Computed values

According to r²SCAN+rVV10, a surface Si atom (bonded to 3 O, and to O of the adsorbate; 0.1 Å below the adsorbate-free surface's top heavy atom; one of 2 alike) beside reacted O3 (split into OH (with H from the slab, on Si) and HO2 (with H from the slab, on Si)) on α-cristobalite SiO2(101) slab with Si-H coverage of 4.9/nm² (θ = 0.61 nm⁻²) (remark: other products may be lower) has a shortest bond length Si-O of 1.61 Å, a longest bond length Si-O of 1.62 Å and a bond length Si-O (to the adsorbate) of 1.65 Å.